crystal & symmetry & case & method & remark & result \\
\hline
amorphous Al2O3 with 7.2 F per nm² & - & surface Al atom (bonded to F and 3 O, and to F of the adsorbate; 1.3 Å below the adsorbate-free surface's top heavy atom) beside reacted XeF2 (split into Xe (with no bond to the surface) and 2 × F (on Al)), coverage 0.90 per nm² & PBEsol ΔSCF on r2SCAN+rVV10 geometries & its lab check passed, but had no case like this; one small patch, and a learned potential made the glass; the surface is metastable, as it has a lower form; other products may be lower & core-level Al 2p3/2 binding-energy shift (relative to the substrate's own line) 0.34 eV \\
H/Si(111) at a coverage of one H on every top-layer Si atom & - & etch step (*Si)SiH2F + H2O(g) → *SiH + SiH2F(OH)(g) (H2O breaking the last Si-Si back bond), 1.15 nm² surface cell & HSE06-D3(BJ)//r2SCAN+rVV10 with a CCSD(T) cluster correction & not checked against measurements & adsorption energy before reaction (negative if bound) -0.18 eV; reaction energy (from the separated reactants to the separated products) -0.86 eV; reaction energy (from the separated reactants to the adsorbed products, before desorption) -1.08 eV; desorption energy of the gaseous product 0.22 eV \\
gas-phase reaction SiHCl3 + HI → SiCl3I + H2 & - & - & transition-state theory with Eckart tunneling on ωB97M-V//ωB97X-D3(BJ) & this method missed its lab check on rates & log10 of the reaction probability per collision (100 °C, high-pressure limit) -30.2; log10 of the reaction probability per collision (200 °C, high-pressure limit) -24.6; log10 of the reaction probability per collision (300 °C, high-pressure limit) -21.0; log10 of the reaction probability per collision (400 °C, high-pressure limit) -18.4 \\
Sc-substituted wurtzite AlN (8.33% cation-site substitution) & - & (0001) film, εxx = εyy = -3%, single SQS cell (Al44Sc4N48) & r2SCAN+rVV10 & - & volume per cation site 20.46 Å³; c/a ratio 1.669; mean internal parameter u 0.3746; mean in-plane stress (positive if tensile) -14.7 GPa \\
gas-phase ion-pair formation e⁻ + Se(OH)(OiPr) → Se(OiPr)⁺ + OH⁻ + e⁻ & - & - & CCSD(T)//ωB97X-D3(BJ) & not checked against measurements & thermochemical threshold energy at 0 K 9.53 eV \\
tetragonal P42/nmc phase of Hf0.5Zr0.5O2 with Y on 6.25% of the cation sublattice, 1.56% of O sites vacant for charge compensation and a further 1.56% vacant without compensation & - & cell and ions relaxed to zero stress, single Hf15Zr15Y2O62 SQS cell & r2SCAN+rVV10 & - & volume per cation site 33.33 Å³ \\
IrAl & Pm-3m & substrate-free layer, 1.12 nm thick, parallel to the (111) plane, 13 atomic layers, symmetric Al termination & r2SCAN & this method missed its lab check on elements' work functions & work function 4.80 eV \\
TiN & Fm-3m & substrate-free layer, 0.37 nm thick, parallel to the (111) plane, 3 atomic layers, symmetric Ti termination & PBEsol on rescaled r2SCAN geometries & - & density of states at the Fermi level 1.29 states/(eV atom) \\
O2 adsorbed on Si-terminated IrSi(011) (axes b < a < c) & - & - & optB88-vdW//rev-vdW-DF2 & the same calculation in rev-vdW-DF2 missed its lab check on binding energies; some starts fell apart, so it may be short-lived & harmonic free energy of adsorption at 10 Pa (200 °C) -1.15 eV; harmonic free energy of adsorption at 10 Pa (300 °C) -0.91 eV; harmonic free energy of adsorption at 10 Pa (400 °C) -0.66 eV \\
amorphous InGaZnO4 with a low mass density of 5.53 g cm⁻³ & - & In atom (bonded to 6 O; 3.75 Å from the defect) at interstitial H (charge -1; as H on metal; nearest metals Zn at 1.7 Å, In at 1.9 Å, Zn at 3.0 Å, Ga at 3.3 Å and Ga at 3.5 Å) & LAK on r2SCAN geometries & such values missed their lab check, which had only other elements; a learned potential made the glass; usually not the lowest form at this charge & quadrupole coupling C_Q of ¹¹⁵In 181 MHz \\
free-standing monolayer 2H-WTe2 & - & - & G0W0 from r2SCAN & - & calculated band gap 1.71 eV \\
clean Mo(110) & - & surface Mo atom (bonded to H and 10 Mo, and to Si of the adsorbate; level with the adsorbate-free surface's top heavy atom) beside reacted Si(nPr)(OMe)3 (split into C5H13O2Si (on Mo) and CH3O (on Mo)), θ = 0.65 nm⁻² & r2SCAN ΔSCF on r2SCAN+rVV10 geometries & its lab check passed, but had no case like this; other products may be lower & core-level Mo 3d5/2 binding energy (from the Fermi level, calibrated to one measured line) 227.62 eV; core-level Mo 3d5/2 binding-energy shift (relative to the substrate's own line) -0.28 eV; initial-state part of the Mo 3d5/2 shift (relative to the substrate's own line) -0.16 eV; final-state (screening) part of the Mo 3d5/2 shift (relative to the substrate's own line) -0.12 eV \\
cyclo-CH(CH2CH3)CH2CH2CH2CH2 adsorbed on Ru(10-11) & - & - & optB88-vdW//rev-vdW-DF2 & the same calculation in rev-vdW-DF2 missed its lab check & adsorption energy (negative if bound) -1.03 eV; formation energy (against CH4(g) and H2(g)) 3.62 eV \\
amorphous HfO2 surface with an OH density of 6.7 nm⁻² & - & reaction O-H* + Ru(EtCp)2 → O-Ru(EtCp)* + EtCpH (Ru(EtCp)2 = bis(ethylcyclopentadienyl)ruthenium) at a full inhibitor layer of ethanol (bound by EtOH + OH* → C2H5O* + H2O; 5.9 per nm²), less one molecule per cell,, cell footprint 1.19 nm², gas pressure set to 10 Pa & transition-state theory on rev-vdW-DF2//r2SCAN+rVV10 & not checked against measurements; an unconfirmed saddle; one patch of a glass that a learned potential made; with estimated vibrations & Arrhenius activation energy of the reaction from the adsorbed state (250 °C) 2.62 eV; log10 of the rate constant of the reaction from the adsorbed state in s⁻¹ (250 °C) -12.7; log10 of the reaction probability per collision (250 °C) -25.3 \\
C & Fd-3m & interstitial Li & HSE06 & the carriers may be the host's own; a lower state may be missing; this method missed its lab check on levels & emission width at 300 K (hole capture at charge 0) 0.82 eV \\
initially clean Rh(100) after adsorption of 3.5 O atoms per nm² & - & 1.15 nm² surface cell & RPBE//r2SCAN+rVV10 & r2SCAN+rVV10 missed its lab check on level shifts & work function 5.20 eV; change in work function from the unmodified surface 0.28 eV \\
a free-standing (210) film of 16 cation layers cut from rock salt (Fm-3m) MgO & - & 2×1 cell, with 4 H2O taken up on each face per 39 Å² cell & PBEsol on r2SCAN+rVV10 geometries & not checked against measurements & energy relative to the bulk rock salt (Fm-3m) phase and free H2O at 0 K -93.4 meV per cation \\
hcp Cs & - & geometry optimized at the r²SCAN level & r2SCAN + SOC & - & ballistic conductance per area (across the (0001) plane) 0.235 ×10¹⁵ S/m²; ballistic conductance per area (across the (10-10) plane) 0.233 ×10¹⁵ S/m²; ballistic conductance per area (across the (11-20) plane) 0.239 ×10¹⁵ S/m²; ballistic conductance per area (across the (10-11) plane) 0.233 ×10¹⁵ S/m² \\
clean Pt(111) & - & reaction Ru(tmm)(CO)3 → Ru(tmm)(CO)2* + CO* (Ru(tmm)(CO)3 = tricarbonyl(trimethylenemethane)ruthenium) at a full inhibitor layer of acetylacetone (enol) (bound by Hacac → C5H7O2* + ½ H2; 2.4 per nm²), less one molecule per cell,, 1.67 nm² supercell & r2SCAN+rVV10 & - & Bader charge of the reacting Ru atom at the transition state 0.68 e; Bader charge of the reacting C atom at the transition state 1.01 e \\
adsorbed HCN on Al-terminated θ-CuAl2(001) & - & - & r2SCAN+rVV10//rev-vdW-DF2 & the same calculation in rev-vdW-DF2 missed its lab check; the surface itself rearranges & adsorption energy (negative if bound) -1.72 eV; formation energy (against CH4(g), NH3(g) and H2(g)) 1.87 eV \\
α-quartz SiO2 & P3_221 & potassium in an interstitial position, total spin moment of 1 μB in the 0 charge state and 0 μB in the -1 charge state, with a metastable structure in the -1 charge state & DD-r2SCAN & one charge is never the lowest (negative U); such values missed their lab check & emission width at 0 K (hole capture at charge -1) 0.71 eV \\
A15 Mo3Ga & - & geometry optimized at the r²SCAN level & LAK & - & product ρλ of resistivity and mean free path (constant mean free path) 13.0 ×10⁻¹⁶ Ω m² \\
clean W(110) & - & reaction Ru(tmm)(CO)3 → Ru(tmm)(CO)3* (between the inhibitors; Ru(tmm)(CO)3 = tricarbonyl(trimethylenemethane)ruthenium) at a full inhibitor layer of butanal (bound by butanal → C4H7O* + ½ H2; 4.0 per nm²), less one molecule per cell,, cell footprint 1.48 nm², gas pressure set to 10 Pa & transition-state theory on rev-vdW-DF2//r2SCAN+rVV10 & not checked against measurements; from a constrained structure, not a true saddle; the inhibitors move aside, over an unknown barrier; the top may be a constrained point on the way into the layer; with estimated vibrations & log10 of the rate constant of the reaction from the adsorbed state in s⁻¹ (250 °C) 0.7 \\
heavily boron-doped 3C-SiC (F-43m, doping concentration 3.0×10²¹ cm⁻³, 6.25% C-site substitution) & - & neutral dopants in a periodic supercell, undoped r2SCAN lattice parameters, without SOC & LAK on r2SCAN geometries & not checked against measurements; the Fermi level is uncertain & Fermi level below the valence band edge 0.195 eV; Fermi level below the conduction band edge 1.982 eV \\